Simulation summary

When ordered OsGe0.25Si0.75 (R3, no. 146) (+1.5% biaxial strain parallel to (11-20)) is calculated with mBJ (remark: doubtful), the electron effective mass is 1.60 electron masses.
We ran DFT-PBE on CaFe2HfO6 (R32, no. 155) and found that its magnetic moment is 0.59 μB per atom.
We ran DFT-r2SCAN on ordered Sc0.5Al0.5N (P4/mmm, no. 123) and found that its volume is 10.1 Å³ per atom.
We ran PET-MAD-S 1.6 (machine-learned potential) on CaPbAl4Se8 (P422, no. 89) and found that its lowest optical phonon at the zone centre (negative if imaginary) is 28.25 cm⁻¹.
When In3GaSe4 (P3m1) is calculated with revPBE+D3(BJ), the calculated band gap is 0.44 eV.
When an atomically thin sheet of ordered W0.5Mo0.5S2 (uniaxially strained in-plane by +1.5%, normal to a shortest lattice vector) is calculated with DFT-PBEsol, the energy relative to the unstrained cell is 2.589 meV/atom and the uniaxial stress, positive in tension is 2.019 N/m.
When SrMnNO2 (P4/mmm, no. 123) is calculated with PET-OMat-S (machine-learned potential), the lowest optical phonon at the zone centre (negative if imaginary) is 116.8 cm⁻¹.
We ran DFT-PBE on TaVWC3 (Imm2, no. 44) and found that its volume is 10.3 Å³ per atom.
When Sr2SnRuO6 (I4/m, no. 87) is calculated with DFT-PBEsol, the volume is 12.7 Å³ per atom.
We ran RPBE on an atomically thin sheet of Ti2N2FBr (remark: doubtful) and found that its ionization energy is 6.29 eV.
When vanadium(III) oxychloride (Pmmn, no. 59) (-2.4% biaxial strain parallel to (001)) is calculated with DFT-HSE06, the calculated band gap is 2.26 eV. Measurements on unstrained VOCl (Pmmn) find a band gap of 2.0 eV.
When NaHgCl2 (P4/mmm, no. 123) is calculated with AM05, the density of states within about 0.2 eV of the Fermi level is 0.243 states/eV per atom and the mean Fermi velocity is 6.798 10⁵ m/s.